Computed values

Compound & Space group & Case & Functional & Outward displacement of the outermost Ge atoms relative to the slab centre [angstrom] \\
\hline
YGe2 & Cmmm & (110) surface, ending in half a plane of Ge over Ge and Ge & r2SCAN & -0.07 \\